| compound | case | method | remark | result |
|---|---|---|---|---|
| reaction of S(O)2(OH)(OOH) with GeH3(GeH3) in water to give H2SO4 and GeH3(OGeH3) | undissociated molecules at 1 mol/L in pure water, no explicit solvent | ωB97M-V/C-PCM//B3LYP-D4 | checked against only a few measurements | free energy of reaction ΔGr (T = 25 °C) -362.3 kJ mol⁻¹ |
| aqueous reaction H2O2 + [Si(OH)3(OB(OH)3)]⁻ → Si(OH)3(OOH) + [B(OH)4]⁻ | undissociated molecules at 1 mol/L in pure water, no explicit solvent | ωB97M-V/SMD//B3LYP-D4 | checked against only a few measurements; continuum solvation is poor at so high a charge | free energy of reaction ΔGr (T = 25 °C) 35.0 kJ mol⁻¹; ΔrE (electronic) 46.8 kJ mol⁻¹ |
| aqueous reaction H3PO4 + Sc(OH)2(NHScCl2(H2O))(H2O) → ScCl2(OP(O)(OH)2)(H2O) + Sc(OH)2(NH2)(H2O) | undissociated molecules at 1 mol/L in pure water, no explicit solvent | ωB97M-V/C-PCM//B3LYP-D4 | checked against only a few measurements | free energy of reaction ΔGr (T = 25 °C) -72.0 kJ mol⁻¹ |
| aqueous reaction SiF3(N(CH3)2) + H3PO4 → CH3(NHCH3) + SiF3(OP(O)(OH)2) | undissociated molecules at 1 mol/L in pure water, no explicit solvent | ωB97M-V/C-PCM//B3LYP-D4 | checked against only a few measurements | free energy of reaction ΔGr (T = 25 °C) -17.9 kJ mol⁻¹ |
| the aqueous reaction H3PO4 + Ge(OH)2(GeH3)(OGeH3) → P(O)(OH)2(OGe(OH)2(GeH3)) + GeH3(OH) | undissociated molecules at 1 mol/L in pure water, no explicit solvent | ωB97M-V/SMD//B3LYP-D4 | checked against only a few measurements | free energy of reaction ΔGr (T = 25 °C) -12.7 kJ mol⁻¹; ΔrE (electronic) -19.9 kJ mol⁻¹ |
| the aqueous reaction H2O + [SiF3(BH3)]⁻ → SiF3(OH) + [BH4]⁻ | undissociated molecules at 1 mol/L in pure water, no explicit solvent | DLPNO-CCSD(T)/CBS//B3LYP-D4 plus ωB97M-V/SMD solvation | checked against only a few measurements | free energy of reaction ΔGr (T = 25 °C) -54.5 kJ mol⁻¹ |
| formation of Si(CH3)2(CH2Cl)(OP(O)(OH)2) and SiH3(OH) from Si(CH3)2(CH2Cl)(OSiH3) and H3PO4 in water | undissociated molecules at 1 mol/L in pure water, no explicit solvent | ωB97M-V/C-PCM//B3LYP-D4 | checked against only a few measurements | free energy of reaction ΔGr (T = 25 °C) 6.6 kJ mol⁻¹ |
| the aqueous reaction HOCl + SiH4 → HCl + SiH3(OH) | undissociated molecules at 1 mol/L in pure water, no explicit solvent | ωB97M-V/C-PCM//B3LYP-D4 | checked against only a few measurements | free energy of reaction ΔGr (T = 25 °C) -328.1 kJ mol⁻¹ |
| reaction of HCl with GeF2(OH)(OSiH3) in water to give SiH3(OH) and GeF2Cl(OH) | undissociated molecules at 1 mol/L in pure water, no explicit solvent | LC-ωPBE-D3(BJ)/SMD//B3LYP-D4 | checked against only a few measurements | free energy of reaction ΔGr (T = 25 °C) -18.5 kJ mol⁻¹ |
| the aqueous reaction H3PO4 + Zr(OH)3(OZrF2(OH)) → ZrF2(OH)(OP(O)(OH)2) + Zr(OH)4 | undissociated molecules at 1 mol/L in pure water, no explicit solvent | ωB97M-V/SMD//B3LYP-D4 | checked against only a few measurements | free energy of reaction ΔGr (T = 25 °C) -12.7 kJ mol⁻¹; ΔrE (electronic) 4.5 kJ mol⁻¹ |
| reaction of CH3C(O)OOH with Ge(GeH3)2(OGeH3)2 in water to give CH3COOH and Ge(GeH3)(OGeH3)3 | undissociated molecules at 1 mol/L in pure water, no explicit solvent | LC-ωPBE-D3(BJ)/SMD//B3LYP-D4 | checked against only a few measurements | free energy of reaction ΔGr (T = 25 °C) -382.2 kJ mol⁻¹ |
| reaction of H2O with Si(OH)2(OSiH3)(CH2CH2CF3) in water to give SiH3(OH) and Si(OH)3(CH2CH2CF3) | undissociated molecules at 1 mol/L in pure water, no explicit solvent | ωB97M-V/SMD//B3LYP-D4 | checked against only a few measurements | free energy of reaction ΔGr (T = 25 °C) 7.5 kJ mol⁻¹; ΔrE (electronic) 19.7 kJ mol⁻¹ |
| aqueous reaction HF + H7FO6Si5 (SMILES F[Si]12O[SiH2]O[SiH](O[SiH2]O1)O[SiH2]O2) → H8F2O6Si5 (SMILES O[SiH2]O[SiH]1O[SiH2]O[Si](F)(F)O[SiH2]O1) | undissociated molecules at 1 mol/L in pure water, no explicit solvent | DLPNO-CCSD(T)/CBS//B3LYP-D4 plus ωB97M-V/SMD solvation | checked against only a few measurements; the continuum hydrates HF too weakly | free energy of reaction ΔGr (T = 25 °C) -9.9 kJ mol⁻¹ |
| the aqueous reaction SiH(CH3)2(OSiH3) + HF → SiHF(CH3)2 + SiH3(OH) | undissociated molecules at 1 mol/L in pure water, no explicit solvent | LC-ωPBE-D3(BJ)/SMD//B3LYP-D4 | checked against only a few measurements; the continuum hydrates HF too weakly | free energy of reaction ΔGr (T = 25 °C) -30.5 kJ mol⁻¹ |
| aqueous-phase reaction of Ga(OH)2(NHGaF(OH)(H2O))(H2O) with HF to give Ga(OH)2(NH2)(H2O) and GaF2(OH)(H2O) | undissociated molecules at 1 mol/L in pure water, no explicit solvent | LC-ωPBE-D3(BJ)/SMD//B3LYP-D4 | checked against only a few measurements; the continuum hydrates HF too weakly | free energy of reaction ΔGr (T = 25 °C) -36.3 kJ mol⁻¹ |
| reaction of HCl with Zr(OH)(OSiH3)3 in water to give SiH3(OH) and ZrCl(OH)(OSiH3)2 | undissociated molecules at 1 mol/L in pure water, no explicit solvent | ωB97M-V/C-PCM//B3LYP-D4 | checked against only a few measurements | free energy of reaction ΔGr (T = 25 °C) -16.3 kJ mol⁻¹ |
| aqueous reaction H10F2N4Si4 (SMILES F[Si]1(F)N[SiH2]N[SiH2]N[SiH2]N1) + H3PO4 → SiF2(OP(O)(OH)2)(NHSiH2NHSiH2NHSiH2NH2) | undissociated molecules at 1 mol/L in pure water, no explicit solvent | ωB97M-V/SMD//B3LYP-D4 | checked against only a few measurements | free energy of reaction ΔGr (T = 25 °C) -36.3 kJ mol⁻¹; ΔrE (electronic) -99.2 kJ mol⁻¹ |
| reaction of H2O with Sn(OH)3(OSnF3) in water to give SnF3(OH) and Sn(OH)4 | undissociated molecules at 1 mol/L in pure water, no explicit solvent | ωB97M-V/SMD//B3LYP-D4 | checked against only a few measurements | free energy of reaction ΔGr (T = 25 °C) -9.1 kJ mol⁻¹; ΔrE (electronic) 14.5 kJ mol⁻¹ |
| the aqueous reaction HF + Al(OH)2(NHAlCl2(H2O))(H2O) → Al(OH)2(NH2)(H2O) + AlFCl2(H2O) | undissociated molecules at 1 mol/L in pure water, no explicit solvent | DLPNO-CCSD(T)/CBS//B3LYP-D4 plus ωB97M-V/SMD solvation | checked against only a few measurements; the continuum hydrates HF too weakly | free energy of reaction ΔGr (T = 25 °C) -82.7 kJ mol⁻¹ |
| reaction of HF with Sn(OH)3(OSnF3) in water to give SnF4 and Sn(OH)4 | undissociated molecules at 1 mol/L in pure water, no explicit solvent | PBE0-D3(BJ)/SMD//B3LYP-D4 | checked against only a few measurements; the continuum hydrates HF too weakly | free energy of reaction ΔGr (T = 25 °C) -7.3 kJ mol⁻¹ |
| the aqueous reaction HF + Si(NH2)3(OSi(OH)3) → Si(OH)(NH2)3 + SiF(OH)3 | undissociated molecules at 1 mol/L in pure water, no explicit solvent | LC-ωPBE-D3(BJ)/SMD//B3LYP-D4 | checked against only a few measurements; the continuum hydrates HF too weakly | free energy of reaction ΔGr (T = 25 °C) -23.5 kJ mol⁻¹ |
| aqueous reaction Cl2 + Si2H6 → SiH3Cl + SiH3Cl | undissociated molecules at 1 mol/L in pure water, no explicit solvent | ωB97M-V/SMD//B3LYP-D4 | checked against only a few measurements | free energy of reaction ΔGr (T = 25 °C) -361.0 kJ mol⁻¹; ΔrE (electronic) -363.8 kJ mol⁻¹ |
| aqueous reaction H2O2 + H16GeOSi9 (SMILES O[Si]12[SiH2][SiH]3[SiH2][SiH]([SiH2][SiH]([SiH2]3)[GeH2]1)[SiH2]2) → H2O + H16GeO2Si9 (SMILES O[Si]12[O][GeH2][SiH]3[SiH2][SiH]([SiH2][SiH]([SiH2]3)[SiH2]1)[SiH2]2) | undissociated molecules at 1 mol/L in pure water, no explicit solvent | PBE0-D3(BJ)/SMD//B3LYP-D4 | checked against only a few measurements | free energy of reaction ΔGr (T = 25 °C) -403.5 kJ mol⁻¹ |
| the aqueous reaction H3PO4 + Sc(OH)2(OScCl2(H2O))(H2O) → ScCl2(OP(O)(OH)2)(H2O) + Sc(OH)3(H2O) | undissociated molecules at 1 mol/L in pure water, no explicit solvent | PBE0-D3(BJ)/SMD//B3LYP-D4 | checked against only a few measurements | free energy of reaction ΔGr (T = 25 °C) 9.1 kJ mol⁻¹ |